| Compound | Case | Method | Remark | Result |
|---|---|---|---|---|
| bare monoclinic HfO2(001) | Cl atom (bonded to Zr, and to 2 Hf of the surface) of intact adsorbed ZrCl4, coverage 0.95 per nm² | r2SCAN ΔSCF on r2SCAN+rVV10 geometries | not checked against measurements; the surface is metastable, as it has a lower form; partly dissociated, with a bond stretched by over 18%; a bond of the surface opens | Cl 2p3/2 binding energy minus that of Cl bonded to Zr in gaseous ZrCl$_4$ -0.97 eV; initial-state contribution to the Cl 2p3/2 core-level shift relative to Cl bonded to Zr in gas-phase ZrCl$_4$ 0.32 eV; screening contribution to the Cl 2p3/2 binding energy shift with respect to Cl bound to Zr in gaseous ZrCl$_4$ -1.29 eV |
| AlN(10-10) with coadsorbed OH (one on each surface Al) and H (one on each surface N) | etch step *Al + *NH + HF(g) + HF(g) → *Al-F + *NH-H + HF(g) (HF splitting its H-F bond over Al and NH, with a second HF as the proton's relay), periodic slab with a lateral area of 0.93 nm² | RPBE//r2SCAN+rVV10 | not checked against measurements; the surface is metastable, as it has a lower form | co-adsorption energy of the two reactant molecules (negative if bound) -0.73 eV |
| rock salt AlN with In on 8.33% of the cation sites and Gd on 8.33% of the cation sites | stress-free, one quasi-random Al40In4Gd4N48 cell | r2SCAN | not checked against measurements | a-axis lattice parameter 4.215 angstrom |
| amorphous TiSi$_2$O$_6$ network | reaction Si-O + H2O → Si-OH + H-O of one molecule with one Si-O bond, single typical site: bond length 1.61 Å, Si under attack with 4 O neighbors, departing O with 2 Si neighbors and a bond angle of 155° | r2SCAN+rVV10 | a learned potential made the glass; other bonds change too | ΔZPE of the pre-reaction complex (vs. free molecule + bare glass) 0.11 eV; ZPE of the transition state minus that of the free gas and the empty glass 0.02 eV; ΔZPE of reaction (vs. free molecule + bare glass) 0.11 eV |